DFT results

crystal  space group  system  method  remark  result
Al4BSb5  Imm2  -  PET-OMAD-S (machine-learned potential)  -  atomic volume 26.5 Å^3/atom
Si₆CSn₂Ge₃  C2, no. 5  -  HSE06  -  electron effective mass m* 0.16 m_0
ZrTaMo₂  Fm3̄m, no. 225  -  HSE06  -  atomic volume 17.3 Å^3/atom
BaAg₂SiSe₄  I4̄2m, no. 121  (001) biaxial strain, ε = +1.5%  HISS  -  lowest zone-center optical phonon frequency (negative if imaginary) 21.68 cm^-1
Ba₃MgO  Pm3̄m, no. 221  -  r2SCAN  -  mean density of states in a window of roughly ±0.4 eV centred on EF 0.870 states/eV per atom
Ti₅Al₂  C2/m, no. 12  -  PET-OMAD-S (machine-learned potential)  -  lowest zone-center optical phonon frequency (negative if imaginary) 157.4 cm^-1
VMo₅  Cmmm, no. 65  -  HSE06  -  theoretical bandgap energy 0.00 eV
CoAuIn3  P3m1  at 3 GPa  r2SCAN  -  ρab (phonon-limited, 300 K) 8.301 uOhm cm; phonon-limited electrical resistivity ρc at 300 K 17.06 uOhm cm; electron-phonon coupling parameter 0.149; mean free path of electrons at 300 K 19.99 nm
Ir₄PdPt₃  I4/mmm, no. 139  -  HSE06  -  elastic stiffness c33 465.9 GPa; elastic stiffness c44 188.6 GPa; Poisson's ratio (Hill) 0.309; longitudinal sound speed in the polycrystalline material 4.934 km s⁻¹; aggregate shear-wave velocity VS 2.592 km s⁻¹; θD^el 354.0 K
HfTiNbSn  P4mm, no. 99  -  HSE06  -  E_form -0.29 eV per atom
B2 MnPd  -  (001) biaxial strain, ε = +2.4%  HSE06  not the ground state; without LO-TO splitting  maximum zone-center phonon frequency (no LO-TO splitting) 193 cm^-1
Ba₆NaCd₂In₃  Immm, no. 71  (010) biaxial strain, ε = +2%  r²SCAN+SOC  -  mean density of states in a window of roughly ±0.4 eV centred on EF 0.798 states/eV per atom; E(ε) − E(0) 3.162 meV/atom; mean in-plane stress (negative in compression) 0.631 GPa
Sc₂AlGaW₂O₁₂  P3̄, no. 147  -  r2SCAN  without LO-TO splitting  maximum zone-center phonon frequency (no LO-TO splitting) 827 cm^-1
KPbSb  P6₃mc, no. 186  -  PET-MAD-S 1.6+D3(BJ) (machine-learned potential)  -  shear modulus (VRH average) 13.51 GPa; modulus of elasticity (Hill average) 33.69 GPa; elastic stiffness c11 40.75 GPa; elastic stiffness c12 14.96 GPa; elastic stiffness c13 15.16 GPa; elastic stiffness c33 29.86 GPa
InB₃N₄  P4̄m2, no. 115  -  mBEEF  -  electron effective mass m* 0.57 m_0
Ag2SiS3  P21/c  -  r2SCAN  without LO-TO splitting  maximum zone-center phonon frequency (no LO-TO splitting) 592 cm^-1